Within PET-OMat-S (machine-learned potential), trigonal HfMoCN (space group P3m1) is found to have a formation energy of -0.69 eV/atom.

In2Al3Ga3As8 (space group C2) was studied in AM05 (remark: doubtful: it includes the strain energy of another functional's geometry), where its formation energy equals -0.31 eV/atom.

rhombohedral CoNiSi$_4$ (space group R-3m) was studied in DFT-PBEsol, where its formation energy equals -0.56 eV/atom.

Within MACE-MPA-0 (machine-learned potential), rhombohedral InScZnO$_4$ (space group R3m) is found to have a formation energy of -2.33 eV/atom.

orthorhombic ordered Sn$_{0.5}$Si$_{0.5}$C (space group Imm2) was studied in PET-MAD-S 1.6 (machine-learned potential), where its formation energy equals 0.77 eV/atom.

chalcopyrite-type ZnGeP$_2$ was studied in BLYP, where its formation energy equals -0.23 eV/atom. In the lab, ZnGeP2 (I-42d) shows a formation enthalpy of -96.7 kJ/mol.

ordered ScIn₀.₅Ga₀.₅Al₂O₆ (space group P1) was studied in revPBE (remark: doubtful: it includes the strain energy of another functional's geometry), where its formation energy equals -2.58 eV/atom.

trigonal Hg$_2$Zn$_2$S$_3$Se (space group P3m1) was studied in DFT-PBE, where its formation energy equals -0.42 eV/atom.

Within PET-MAD-S 1.6 (machine-learned potential), orthorhombic ordered PdGe$_{0.5}$Si$_{0.5}$ (space group Pmn2$_1$) is found to have a formation energy of -0.45 eV/atom.

Within DFT-PBEsol, tetragonal ordered MgS$_{0.5}$Se$_{0.5}$ (space group P4/mmm) is found to have a formation energy of -1.36 eV/atom.

B20 PtAl (space group P213) was studied in DFT-PBE, where its formation energy equals -1.04 eV/atom. In the lab, it shows a formation enthalpy of -47.95 kcal/mol (298 K).

Within DFT (LDA), trigonal ordered GaTe$_{0.5}$Se$_{0.5}$ (space group P3m1) is found to have a formation energy of -0.42 eV/atom.

Within optB88-vdW, orthorhombic TaTi$_3$Si$_4$ (space group Pmmm) (remark: doubtful: it includes the strain energy of another functional's geometry) is found to have a formation energy of -0.35 eV/atom.

A nanosheet of monoclinic SnNbVS$_6$ (space group Cm) (1 layer) was studied in DFT-PBE (remark: doubtful: it includes the strain energy of another functional's geometry), where its formation energy equals -0.67 eV/atom.

trigonal ordered Sr$_{0.25}$Ca$_{0.75}$Mg$_2$ (space group P3m1) was studied in DFT-PBE, where its formation energy equals -0.11 eV/atom.

A sheet of VCr2Se2Te4 (space group C2/m) (1 layer) was studied in rVV10, where its formation energy equals -0.16 eV/atom.

Within rSCAN, rock-salt LuBi (space group Fm-3m) (remark: doubtful: it includes the strain energy of another functional's geometry) is found to have a formation energy of -0.92 eV/atom.

orthorhombic Li$_4$GeS$_2$O$_2$ (space group Cmcm) was studied in DFT (LDA), where its formation energy equals -1.59 eV/atom.

A sheet of ZrSnS2Se2 (space group P2/m) (1 layer) was studied in DFT (LDA) (remark: doubtful: it includes the strain energy of another functional's geometry), where its formation energy equals -0.91 eV/atom.

Hf2NbMo3N6 (space group P-62m) was studied in DFT-PBEsol, where its formation energy equals -1.02 eV/atom.

orthorhombic GeSc$_2$SeTe$_3$ (space group Imm2) was studied in DFT-PBE (remark: doubtful: it includes the strain energy of another functional's geometry), where its formation energy equals -0.87 eV/atom.

tetragonal WTiO$_4$ (space group I-4m2) was studied in DFT-PBE, where its formation energy equals -2.36 eV/atom.

Within PET-OMAD-S (machine-learned potential), a nanosheet of monoclinic NbWS$_2$Te$_2$ (space group Cm) (1 layer) (remark: doubtful: it includes the strain energy of another functional's geometry) is found to have a formation energy of -0.59 eV/atom.

rhombohedral ordered AlP$_{0.5}$Sb$_{0.5}$ (space group R3m) was studied in DFT (LDA) (remark: doubtful: it includes the strain energy of another functional's geometry), where its formation energy equals -0.32 eV/atom.

Within LAK, monoclinic TiMoWNiGe$_8$ (space group Pm) (remark: doubtful: it includes the strain energy of another functional's geometry) is found to have a formation energy of 0.05 eV/atom.

monoclinic In$_2$Al$_2$AsP$_2$Sb (space group Pm) was studied in DFT-PBEsol, where its formation energy equals -0.23 eV/atom.

β-MoGe2 (space group I4/mmm) was studied in DFT-PBEsol (remark: doubtful: it includes the strain energy of another functional's geometry), where its formation energy equals -0.23 eV/atom.

Within PET-OMat-S (machine-learned potential), rhombohedral ordered Li$_2$S$_{0.5}$Se$_{0.5}$ (space group R-3m) is found to have a formation energy of -1.31 eV/atom.

Within DFT-PBE, hexagonal Ca$_3$Ag$_3$AsP$_2$ (space group P-62c) (remark: doubtful: it includes the strain energy of another functional's geometry) is found to have a formation energy of -0.76 eV/atom.

orthorhombic Nb$_3$V (space group Pmma) was studied in PET-OMat-S (machine-learned potential), where its formation energy equals 0.05 eV/atom.

Within DFT-PBE, tetragonal RhNiAs (space group P4/nmm) (remark: doubtful: it includes the strain energy of another functional's geometry) is found to have a formation energy of -0.36 eV/atom.

cubic Ba$_2$ZrTiO$_6$ (space group Fm-3m) was studied in SevenNet-0 (machine-learned potential), where its formation energy equals -3.20 eV/atom.